Calculated properties

Task: estimate the DFT (r2SCAN) result for Sb substituting for Si in Ag4SiO4 [P42/n] (1 in 4).
Answer: lattice constant a 7.591 Å, lattice constant c 4.701 Å, mean distance from the doped site to its 4 nearest neighbours 1.920 Å and change in volume per atom 3.541 %

Q: What does DFT (r2SCAN) give for CuTa2O6 [Imm2]?
A: The lattice constant a is 5.654 Å, the lattice constant b is 7.418 Å and the lattice constant c is 5.177 Å.

Task: estimate the r2SCAN+D3(BJ) result for the (100) facet of strontium magnesium zinc fluoride (SrMgZn2F8) [Cmmm] (10.1 Å thick film).
Answer: surface energy 0.80 J/m2

Task: estimate the DFT (r2SCAN) result for neutral Ar in an interstitial position in NbO5Se [P1] (28-atom cell, chemical potentials of the pure elements) (remark: doubtful: it includes the strain energy of another functional's geometry).
Answer: defect formation energy 1.82 eV

Task: estimate the DFT (r2SCAN) result for neutral antisite P on the As sublattice (site 2 of 5) in ordered Ga0.75Al0.25P0.375As0.625 [Pm] (32-atom cell, chemical potentials of the pure elements).
Answer: defect formation energy -0.16 eV

Task: estimate the MS0 result for neutral antisite Sb on the Ag sublattice in Ag2S6SbV3 [P-62m] (36-atom cell, chemical potentials of the pure elements) (remark: doubtful: it includes the strain energy of another functional's geometry).
Answer: defect formation energy -0.50 eV

Task: estimate the hybrid DFT (HSE06) result for Ba2AlInSn2H2 [Pm].
Answer: energy of mixing from BaInSnH and BaAlSnH in the P3m1 structure 1.234 meV/atom

Q: What does hybrid DFT (HSE06) give for the (110) facet of NbCo2Ga intermetallic [Fm-3m] (8.3 Å thick film) (remark: doubtful: it includes the strain energy of another functional's geometry)?
A: The surface energy is 2.55 J/m2.

Task: estimate the r2SCAN+rVV10 result for FeCoPt3Ni4 intermetallic [Cm].
Answer: density of states within about 0.4 eV of the Fermi level 0.774 states/eV per atom, spin polarisation near the Fermi level -61.70 % and largest spin moment on one atom 3.274 μB

Q: What does hybrid DFT (HSE06) give for Au3In3Sn2 intermetallic [Pmm2]?
A: The density of states within about 0.2 eV of the Fermi level is 0.379 states/eV per atom.

Task: estimate the DFT (r2SCAN) result for the neutral Cu vacancy (next to 9 Al and 3 Mo) in ordered W0.5Mo0.5CuAl4 [P312] (supercell of 36 atoms).
Answer: density of states within about 0.4 eV of the Fermi level 0.551 states/eV per atom

Task: estimate the hybrid DFT (HSE06) result for the (100) facet of I2Na4O [I4/mmm] (6.9 Å thick film).
Answer: calculated band gap 3.18 eV

Q: What does r2SCAN+D3(BJ) give for Ru substituting for Nb in 2H-NbSe2 [P63/mmc] (1 in 8) (remark: doubtful: the average over energy may be far from the value at the Fermi level itself, and can even change the other way)?
A: The density of states within about 0.4 eV of the Fermi level is 0.482 states/eV per atom.

Q: What does DFT (PBEsol) give for Ag2Al2SSe3 [C2]?
A: The lowest optical phonon at the zone centre (negative if imaginary) is 23.43 cm⁻¹.

Task: estimate the r2SCAN+SOC result for Ga at the Al position in Zr5Cu2Al intermetallic [C2/m] (1 out of 4).
Answer: density of states within about 0.4 eV of the Fermi level 0.815 states/eV per atom

Task: estimate the DFT (r2SCAN) result for the (101) facet of Y5Sn3 intermetallic [I4/mcm] (8.1 Å thick film).
Answer: density of states within about 0.2 eV of the Fermi level 0.961 states/eV per atom

Q: What does hybrid DFT (HSE06) give for the (110) facet of half-Heusler AsLiZn [F-43m] (16.6 Å thick film)?
A: The calculated band gap is 1.55 eV.
Measurements on bulk AsLiZn (F-43m) find a band gap of 1.51 eV.

Q: What does DFT (r2SCAN) give for Bi2O2Se3Sr2 [C2/m]?
A: The lattice constant a is 13.57 Å, the lattice constant b is 4.101 Å and the lattice constant c is 9.579 Å.

Task: estimate the DFT-LDA result for the (100) facet of Ti3Al intermetallic [I4/mmm] (7.9 Å thick film).
Answer: density of states within about 0.2 eV of the Fermi level 1.372 states/eV per atom

Task: estimate the HISS result for the (100) facet of zirconium ruthenium silicide (ZrRu2Si2) [I4/mmm] (4.1 Å thick film).
Answer: density of states within about 0.2 eV of the Fermi level 0.683 states/eV per atom

Task: estimate the hybrid DFT (HSE06) result for the (11-20) facet of sodium strontium oxide (Na2SrO2) [P-3m1] (9.4 Å thick film).
Answer: electron affinity 1.34 eV

Task: estimate the r2SCAN+D3(BJ) result for Hf2S3Se3Zr [Cm].
Answer: calculated band gap 0.99 eV

Q: What does r2SCAN+SOC give for the (10-10) facet of ordered W0.625Mo0.375 [R32] (8.2 Å thick film)?
A: The density of states within about 0.2 eV of the Fermi level is 0.858 states/eV per atom.

Task: estimate the DFT (r2SCAN) result for Cd at the Al position (site 6 of 7) in ordered Ga0.125Al0.875P0.375As0.625 [Pm] (1 out of 14).
Answer: lattice constant a 9.773 Å, lattice constant b 3.942 Å, lattice constant c 9.771 Å, mean distance from the doped site to its 4 nearest neighbours 2.582 Å and change in volume per atom 1.202 %

Task: estimate the DFT (r2SCAN) result for neutral antisite Sn on the Sb sublattice in gold tin antimonide (AuSnSb) [P3m1] (27-atom cell, chemical potentials of the pure elements).
Answer: defect formation energy -0.05 eV

Task: estimate the optB88-vdW result for Sn at the Mg position in Mg3La4 intermetallic [Cmmm] (1 out of 12).
Answer: density of states within about 0.4 eV of the Fermi level 1.405 states/eV per atom

Q: What does DFT (r2SCAN) give for Te substituting for As (next to 1 Al and 3 Ga) in Ga2Al4N3As3 [P3m1] (1 in 9)?
A: The substitution energy is 1.60 eV.

Q: What does r2SCAN+D3(BJ) give for ClOV [Pmmn]?
A: The largest spin moment on one atom is 1.876 μB.
As measured, it has an ordered moment of 1.48 μB (orthorhombic, for V, 4 K).

Q: What does PBEsol+DMFT give for SrCo2Ga9 intermetallic [P6/mmm]?
A: The largest lasting moment of a d shell in the paramagnet is 0.000 μB and the largest instantaneous moment of a d shell is 1.347 μB.

Q: What does DFT-LDA give for Al at the Ga position (6-fold site) in Y3Cu2Ga9 intermetallic [C2/m] (1 out of 18) (remark: doubtful: it includes the strain energy of another functional's geometry)?
A: The substitution energy is -0.05 eV.

Q: What does r2SCAN+SOC give for neptunium iron germanide (NpFe2Ge2) [I4/mmm]?
A: The net moment is 1.58 μB/atom.

Q: What does PBEsol+DMFT give for the (010) surface of La2RuFeSi4 [Amm2] (6.3 Å film)?
A: The largest lasting moment of a d shell in the paramagnet is 1.409 μB, the largest instantaneous moment of a d shell is 2.092 μB and the mass enhancement of the quasiparticles is 1.713.